Computed values

According to r2SCAN meta-GGA, the (100) facet of monoclinic AlInSe<sub>2</sub> (No. 15) (12.0-Å-thick slab) has a γ<sub>surf</sub> of 0.1 J m-2. According to r2SCAN meta-GGA, the (100) facet of orthorhombic In<sub>4</sub>TlI<sub>5</sub> (No. 71) (7.2-Å-thick slab) has a γ<sub>surf</sub> of 0.2 J m-2. According to HSE06 hybrid DFT, the (001) facet of monoclinic SnPd<sub>6</sub>Mg<sub>5</sub> (No. 10) (19.9-Å-thick slab) (remark: doubtful: it includes the strain energy of another functional's geometry) has a γ<sub>surf</sub> of 1.2 J m-2. At the r2SCAN meta-GGA level, the (010) facet of monoclinic Ca<sub>8</sub>Sr<sub>4</sub>Ba (No. 12) (8.5-Å-thick slab) shows a γ<sub>surf</sub> of 0.4 J m-2. According to r2SCAN meta-GGA, the (11-20) facet of trigonal Al<sub>2</sub>LaBaGe<sub>2</sub> (No. 164) (6.4-Å-thick slab) has a γ<sub>surf</sub> of 0.9 J m-2. According to PET-OMat-S (machine-learned potential), the (110) facet of tetragonal Al<sub>3</sub>Ni<sub>2</sub>Ta (No. 123) (6.1-Å-thick slab) has a γ<sub>surf</sub> of 1.8 J m-2. According to r2SCAN meta-GGA, the (101) facet of tetragonal Pd<sub>4</sub>PtFe<sub>5</sub> (No. 123) (10.6-Å-thick slab) has a γ<sub>surf</sub> of 2.0 J m-2. According to r²SCAN+rVV10, the (11-20) surface of Zr2AlN (R-3m) (6.4 Å film) has a γ<sub>surf</sub> of 2.1 J m-2.